Simulation summary

Calculations on F substituting for N in a stack of a-HfO₂ and a-SiO₂ between TiN(001) electrodes, with 1.7 extra O per nm² (in the electrode's outer plane at interface 1 (with the amorphous HfO2), at a site bonded to 5 Ti, 8.6×10¹³ per cm²) with hybrid DFT (HSE06) (remark: one site in one model; not checked against measurements) yield a formation energy at the electrode's Fermi level (against F2 molecules and N2 molecules) of -1.80 eV.
Calculations on the recoil ejection of O from the surface of unterminated wurtzite-phase ZnO(101̄0) (kick 50° from the outward normal at a random open azimuth to the O atom, which has 3 O-Zn bonds to the surface and is outermost, 1.34 nm² cell at 0 K) with r2SCAN molecular dynamics (remark: not checked against measurements; may be off, as the trajectory didn't conserve energy well) yield an outward kinetic energy left to the O once it has escaped (estimated after a recoil of 9.661 eV) of 0.11 eV.
With PBE0-D3(BJ)//ωB97X-D3(BJ), we obtain for the gas-phase protolysis SiHCl(CH3)2 + HCl → SiHCl2CH3 + CH4 (remark: the same calculation in ωB97M-V missed its lab check on activation energies) an activation enthalpy at 298 K (from separated reactants, singlet path) of 136.6 kJ/mol.
Calculations on the reaction Zn-O-H* + Ti(OMe)4 → Zn-O-Ti(OMe)3* + MeOH (next cycle's ligand exchange; following O-H* + ZnMe2 → O-ZnMe* + CH4 and then O-ZnMe* + H2O → O-Zn(OH)* + CH4; the grafted Zn is bonded to one O and one OH of the surface) on α-cristobalite SiO₂(101) at a hydroxyl coverage of 4.9 nm⁻² (one OH per silanol Si) (1.63 nm² cell) with r2SCAN+rVV10 yield a highest occupied level of the slab (before the step, relative to vacuum) of -7.45 eV, a lowest unoccupied level of the slab (before the step, relative to vacuum) of -1.85 eV and a change in the cell's outward dipole (at the transition state, from the surface before the step) of 0.79 e Å.